DFT results

| Crystal | Space group | Case | Functional | Remark | Result |
|---|---|---|---|---|---|
| planar-constrained hexagonal h-GaN with 16.7% of the cations replaced by Mg and 8.33% by Ta | - | stress-free, one quasi-random Ga36Mg8Ta4N48 cell | DFT (LDA) | not checked against measurements | lattice constant a 3.362 Å; lattice constant c 4.508 Å |
| amorphous InGaZnO₄ network | - | reaction Ga-O + HBr → Ga-Br + H-O of one molecule with one Ga-O bond, at one 1.84 Å bond picked as typical, with the attacked Ga bonded to 4 O, and the leaving O to 2 Ga and 1 Zn at angles of 118° and 122° to the bond | r2SCAN+rVV10 | a learned potential made the glass; other bonds change too; the molecule falls apart with no barrier; the attacked bond doesn't fully break; includes a lasting rearrangement of the glass | zero-point correction to the reaction energy (from the free gas and the empty glass) 0.17 eV |
| SiO₂ on strained Si₀.₇₅Ge₀.₂₅(001), lattice-matched in-plane to Si | - | Si dangling bond (backed by two Si and one Ge, a centre of the Pb family) with added NH2 near the interface, 0.9 Å into the Si0.75Ge0.25 from interface 1 | HISS | one site in one model; shallow levels aren't counted; a lower structure may be missing | stable charge across the gap of Si0.75Ge0.25 0.00 e |
| reaction Ru(dmbd)(CO)3* → Ru(CH3C(CH)C(CH2)CH3)(CO)3* + H* on Ru(10-15) precovered with 1.2 dmbd per nm² | - | 1.69 nm² cell, dmbd: 2,3-dimethylbutadiene | r2SCAN+rVV10//rev-vdW-DF2 | the same calculation in rev-vdW-DF2 missed its lab check on clean surfaces' barriers; the clean surface was searched harder than the layer; it binds differently on the clean surface | energy of the transition state less that on the clean surface, both relative to the gas 0.65 eV |
| Mg_Pd substitutional defect in amorphous Pd₈₀Si₂₀ | - | mean over sites | RPBE on r2SCAN geometries | not checked against measurements; a learned potential made the glass | substitution energy (against bulk Mg and bulk Pd) -0.78 eV |
| wurtzite ZnO | P63mc | B on O's site, charge +3, B relaxed off the site, like an interstitial beside a vacancy, no free-carrier scattering, 1e20 defects/cm³ | PBEsol (partly with r2SCAN force constants) + T-matrix and Boltzmann transport | the same calculation in r2SCAN missed its lab check on dopants that give free carriers; from a small supercell, whose images affect the defect strongly; the force constants are rough | mean phonon-defect scattering rate from the mass change alone (1.5 THz) 0.0052 ns⁻¹; mean phonon-defect scattering rate from the mass change alone (2 THz) 0.016 ns⁻¹; mean phonon-defect scattering rate from the mass change alone (3 THz) 0.12 ns⁻¹; mean phonon-defect scattering rate from the mass change alone (4 THz) 0.11 ns⁻¹ |
| 4H-SiC | P6₃mc | pair made of O substituting for C and a H interstitial defect, on the hexagonal site of C, net spin 0 μB at charge +3 and 1 μB at charge +2 | DFT-r2SCAN | one charge is never the lowest (negative U); the pair isn't bound at some charges | mass-weighted displacement ΔQ between the charge states (+3/+2) 4.05 amu^½ Å; largest displacement of an atom between the charge states (+3/+2) 0.84 Å |
| gallium-doped zinc blende ZnO, 4.17% of cation sites, with vacancy compensation on 2.08% of cation sites | - | stress-free, one quasi-random Zn45Ga2O48 cell | HSE06 on r2SCAN+rVV10 geometries | not checked against measurements | energy relative to the wurtzite phase 24.3 meV per formula unit |